DFT results

Q: What does MACE-MPA-0 (machine-learned potential) give for InGaO3 (R3c)?
A: The elastic stiffness coefficient c44 is 64.38 GPa, the Poisson's ratio (Voigt–Reuss–Hill average) is 0.308, the polycrystalline longitudinal elastic wave velocity vl is 6.180 km s⁻¹, the transverse acoustic velocity vT in polycrystalline form is 3.257 km s⁻¹ and the Debye temperature from elastic constants is 481.3 K.

Q: What does PBE give for alpha-LiGaO2 (R-3m)?
A: The elastic stiffness coefficient c44 is 44.75 GPa.

Q: What does PBEsol give for Mg4SnSi3N8 (P3m1)?
A: The elastic stiffness coefficient c44 is 57.80 GPa, the maximum zone-centre vibrational frequency of the computational cell is 1004 1/cm, the alloy formation enthalpy from the P3m1 parent compounds MgSiN2 and MgSnN2 is -4.287 meV per atom, the Poisson's ratio (Voigt–Reuss–Hill average) is 0.286, the polycrystalline longitudinal elastic wave velocity vl is 8.107 km s⁻¹ and the transverse acoustic velocity vT in polycrystalline form is 4.440 km s⁻¹.

Q: What does PET-OMat-S (machine-learned potential) give for WMoAl10 (P312)?
A: The elastic stiffness coefficient c44 is 111.0 GPa and the Poisson's ratio (Voigt–Reuss–Hill average) is 0.214.